decomposition of surface-bound SiH3CH3 to surface-bound SiH2CH3 and hydrogen adatom on W(110)
functional: harmonic transition-state theory on optB88-vdW//rev-vdW-DF2
remark: the same calculation in rev-vdW-DF2 missed its lab check on barriers; it probably has a faster way to split
log10 of the forward rate constant in s⁻¹ (200 °C): 12.8
log10 of the forward rate constant in s⁻¹ (300 °C): 12.8
log10 of the forward rate constant in s⁻¹ (400 °C): 12.8
log10 of the backward rate constant in s⁻¹ (300 °C, per site at unit coverages): 9.8
log10 of the reaction probability per collision from the gas (300 °C): 0.0

the reaction TiCpCl3* + Si* → TiCpCl2* + SiCl* on Si-terminated C49-TiSi2(021) (axes a < c < b)
functional: r²SCAN+rVV10//rev-vdW-DF2
remark: the same calculation in rev-vdW-DF2 missed its lab check; a lower path, on which other bonds change too, may exist; the barrier may be too low, as DFT didn't follow the whole path
activation barrier from the separately adsorbed reactants: 0.56 eV

MoSi2 (space group I4/mmm, No. 139), Al(Si), rich limits set by the pure elements or spontaneous vacancies, ignoring other compounds
functional: r²SCAN
remark: not checked against measurements; may not be converged with the cell's size
solution energy (Mo-rich, Al from bulk Al): -0.72 eV
solution energy (Si-rich, Al from bulk Al): -0.02 eV

one N atom replacing one Al atom 5.4 Å under the Al-terminated (110) face of Al3Ti, N relaxes off the site
functional: rev-vdW-DF2
height of N above the clean surface's top atoms: -5.33 Å
displacement of N from the lattice site: 2.36 Å
distance from N to the nearest Al: 1.95 Å
distance from N to the nearest Ti: 1.99 Å
Bader charge of N: -2.21 e
largest displacement of a host atom: 0.19 Å

gas-phase dissociative ionization e⁻ + TiMe2 → TiMe⁺ + CH3 + 2 e⁻
functional: B2GP-PLYP-D3(BJ)//ωB97X-D3(BJ)
remark: not checked against measurements
thermochemical threshold energy at 0 K: 8.97 eV

CrB-type ZrAl, r2SCAN structure, axes a < c < b
functional: HSE
mean Fermi velocity: 6.37 ×10⁵ m/s

electron-impact dissociative attachment of MoSF gas forming MoF and S⁻
functional: r²SCAN-D4//ωB97X-D3(BJ)
remark: not checked against measurements
thermochemical threshold energy at 0 K: 2.54 eV

gas-phase dissociation SnMe2(iPr) → SnMe(iPr) + CH3
functional: r²SCAN-D4//ωB97X-D3(BJ)
remark: not checked against measurements
bond dissociation energy at 0 K: 1.68 eV

TiN(100) (bare) vs. a-Si3N4 (NH2: 4.3 nm⁻², NH: 4.3 nm⁻²), initial uptake of (benzene)(1,3-cyclohexadiene)ruthenium after the inhibitor butanethiol (100 Pa; a full layer wherever it stays), precursor at 10 Pa
functional: transition-state theory on optB88-vdW//r²SCAN+rVV10 (no better than guessing on published processes)
remark: r2SCAN+rVV10 missed its lab check on sticking probabilities; first steps on ideal surfaces, not a film's selectivity; one patch of a glass that a learned potential made; the limits are for a further step that takes 1 s or no time; the slab has a lower form; this approach missed its lab check on selectivity; uptake on Si3N4 may be too low; uptake on TiN(100) may be too low
lower limit of log10 of the uptake rate on TiN(100) over that on Si3N4 (150 °C): -54.7
lower limit of log10 of the uptake rate on TiN(100) over that on Si3N4 (250 °C): -44.3
lower limit of log10 of the uptake rate on TiN(100) over that on Si3N4 (350 °C): -37.2
upper limit of log10 of the uptake rate on TiN(100) over that on Si3N4 (150 °C): -49.3
upper limit of log10 of the uptake rate on TiN(100) over that on Si3N4 (250 °C): -37.2
upper limit of log10 of the uptake rate on TiN(100) over that on Si3N4 (350 °C): -29.8

clean TiN(100) surface, surface Ti atom (bonded to 5 N, and to N of the adsorbate; 0.1 Å below the adsorbate-free surface's top heavy atom) beside intact adsorbed HNMe2, coverage 0.86 per nm²
functional: PBEsol ΔSCF on r²SCAN+rVV10 geometries
remark: its lab check passed, but had no case like this; its calibration, in a metal, may not carry over
core-level Ti 2p3/2 binding energy (from the Fermi level, calibrated to one measured line): 454.88 eV

O-vacancy defect near the interface of an amorphous HfO2 film on amorphous Al2O3, 0.5 Å into the amorphous Al2O3 from interface 2, at a site bonded to 2 Al + 1 Hf
functional: HSE
remark: one site in one model; a metastable level; a nearby site is lower; a lower state of another sort isn't counted; not converged with the cell's size; a lower structure may be missing; this method missed its lab check
transition level above valence band of amorphous HfO2 (+2/+1): 3.04 eV
transition level below conduction band of amorphous HfO2 (+2/+1): 2.52 eV
transition level above valence band of amorphous Al2O3 (+2/+1): 2.81 eV
transition level below conduction band of amorphous Al2O3 (+2/+1): 2.63 eV

Ru(cyclo[C(C(CH3)2)CHCHC(CH3)CHCH])(chd) adsorbed on Ru(0001), chd: 1,3-cyclohexadiene
functional: RPBE//rev-vdW-DF2
remark: the same calculation in rev-vdW-DF2 missed its lab check; a bond is so stretched that an adsorbate may be little more than its pieces; some starts fell apart, so it may be short-lived
formation energy (against Ru(s), CH4(g) and H2(g)): 18.51 eV